Simulation summary

ordered CuIn₀.₅Ga₀.₅O₂ [P3̄m1] by MACE-MPA-0 (machine-learned potential) → volume 12.9 Å³/atom
PtNiAl3 [P3m1] by GGA-PBE → volume 15.1 Å³/atom